r²SCAN gives the (10-10) surface of CaPt3Ga2 (P6/mmm) (ending in half a plane of Ga over 2 Pt and, on the other side, ending in half a plane of Ga over CaPt) a mean surface energy of 1.46 J/m² and a mean tensile surface stress averaged over directions of 1.4 N/m. r2SCAN+rVV10 gives a (100)-oriented InAlSb2 surface (P-4m2, #115) (outermost layer InSb, subsurface AlSb and, on the other side, outermost layer AlSb, subsurface InSb) a mean surface energy of 0.65 J/m², an empty surface states below conduction bottom of 0.26 eV and a mean tensile surface stress averaged over directions of 0.5 N/m. r²SCAN predicts that the (110) surface of LiNiH3 (Pm-3m) (ending in 2 H over LiNiH and, on the other side, ending in LiNiH over 2 H) has a mean surface energy of 1.24 J/m² and a mean tensile surface stress averaged over directions of 1.2 N/m. r2SCAN+rVV10 predicts that a (100)-oriented antiperovskite La3InN surface (Pm-3m, #221) (outermost layer LaIn, subsurface La2N and, on the other side, outermost layer La2N, subsurface LaIn) has a mean surface energy of 1.04 J/m² and a mean tensile surface stress averaged over directions of 1.2 N/m. r2SCAN+rVV10 predicts that the (010) surface of GeSe2 (Fdd2) (ending in Ge over Se and, on the other side, ending in Se over Se and Ge) has a mean surface energy of 0.41 J/m², a filled surface states above valence top of 0.37 eV and a mean tensile surface stress averaged over directions of 0.0 N/m. r²SCAN predicts that the (110) surface of Nb3Ru5B2 (P4/mbm) (ending in B over NbRu2 and, on the other side, ending in 2 Ru over Nb2Ru2B2) has a mean surface energy of 3.04 J/m² and a mean tensile surface stress averaged over directions of 1.9 N/m. r²SCAN gives a (103)-oriented YFeCoB2 surface (I-4m2, #119) (outermost layer Fe, subsurface YB2 and, on the other side, outermost layer Co, subsurface YB2) a mean surface energy of 2.25 J/m² and a mean tensile surface stress averaged over directions of 2.0 N/m. r²SCAN predicts that the (12-1) surface of Ge3Si13 (P1) (ending in Ge2Si6 over GeSi7 and, on the other side, ending in GeSi7 over Ge2Si6) has a mean surface energy of 1.58 J/m² and a mean tensile surface stress averaged over directions of 0.4 N/m. r2SCAN+rVV10 gives a (101)-oriented AgAlTeSe surface (I212121, #24) (outermost layer Ag, subsurface Se and, on the other side, outermost layer Te, subsurface Al) a mean surface energy of 0.50 J/m² and a mean tensile surface stress averaged over directions of 0.0 N/m. r²SCAN predicts that a (110)-oriented Cu2Al2TeSe3 surface (C2, #5) (outermost layer Te, subsurface Al and, on the other side, outermost layer Cu, subsurface Se) has a mean surface energy of 0.45 J/m² and a mean tensile surface stress averaged over directions of 0.2 N/m. r²SCAN predicts that the (110) surface of HfTi2Ni4Sb4 (I-42m) (ending in Ni over Ti2Sb2 and, on the other side, ending in HfNi2Sb2 over Ni) has a mean surface energy of 1.65 J/m² and a mean tensile surface stress averaged over directions of 1.1 N/m. r²SCAN predicts that a (100)-oriented B2 YCd surface (outermost layer Y, subsurface Cd and, on the other side, outermost layer Cd, subsurface Y) has a mean surface energy of 1.25 J/m² and a mean tensile surface stress averaged over directions of 1.1 N/m. r²SCAN gives the (0001) surface of BaCa2Mg9 (R-3m) (ending in BaMg2 over 3 Mg and, on the other side, ending in 3 Mg over Ca) a mean surface energy of 0.68 J/m² and a mean tensile surface stress averaged over directions of 0.4 N/m. r²SCAN gives a (102)-oriented La2Mg4CoCu surface (Amm2, #38) (outermost layer La, subsurface Mg) a mean surface energy of 0.94 J/m² and a mean tensile surface stress averaged over directions of 0.3 N/m. r2SCAN+U predicts that a (010)-oriented Cu3Cr4(PO4)6 surface (P-1, #2) (outermost layer O, subsurface CrO2) has a mean surface energy of 0.90 J/m², a filled surface states above valence top of 0.41 eV and a mean tensile surface stress averaged over directions of 0.6 N/m. r²SCAN predicts that a (0001)-oriented Mg4Pd3Au surface (R-3m, #166) (outermost layer Au, subsurface Mg and, on the other side, outermost layer Mg, subsurface Pd and Mg) has a mean surface energy of 1.22 J/m² and a mean tensile surface stress averaged over directions of 0.9 N/m. r²SCAN predicts that the (111) surface of Rh2ZnGe (Fm-3m) (ending in half a plane of Rh over Ge and, on the other side, ending in half a plane of Rh over Zn) has a mean surface energy of 1.52 J/m² and a mean tensile surface stress averaged over directions of 2.5 N/m. r²SCAN predicts that the (111) surface of ZrRhBi (F-43m) (ending in Bi over Rh and, on the other side, ending in Zr over Rh) has a mean surface energy of 1.68 J/m² and a mean tensile surface stress averaged over directions of 1.0 N/m. r²SCAN predicts that the (10-11) surface of ScHfN2 (R-3m) (ending in Sc over N and, on the other side, ending in N over Hf) has a mean surface energy of 2.53 J/m² and a mean tensile surface stress averaged over directions of 0.2 N/m. r²SCAN predicts that the (001) surface of NbMo7 (P4/mmm) (ending in 2 Mo over 2 Mo and 2 Mo and, on the other side, ending in NbMo over 2 Mo) has a mean surface energy of 3.53 J/m² and a mean tensile surface stress averaged over directions of 3.0 N/m. r²SCAN predicts that a (221)-oriented TiNb3N4 surface (Pm-3m, #221) (outermost layer half a plane of Nb2N2, subsurface TiNbN2) has a mean surface energy of 2.24 J/m² and a mean tensile surface stress averaged over directions of 0.6 N/m. r²SCAN predicts that a (001)-oriented ZrNb2C2 surface (Immm, #71) (outermost layer C, subsurface Nb and, on the other side, outermost layer Zr, subsurface C) has a mean surface energy of 2.74 J/m² and a mean tensile surface stress averaged over directions of 0.1 N/m. r²SCAN gives the (0001) surface of Cr2GeC MAX phase (P63/mmc) (ending in Ge over Cr and, on the other side, ending in Cr over C) a mean surface energy of 1.87 J/m² and a mean tensile surface stress averaged over directions of 1.7 N/m. r²SCAN gives the (001) surface of Au2PdIn (P4/mmm) (ending in 2 Au over PdIn and, on the other side, ending in PdIn over 2 Au) a mean surface energy of 1.03 J/m² and a mean tensile surface stress averaged over directions of 2.6 N/m.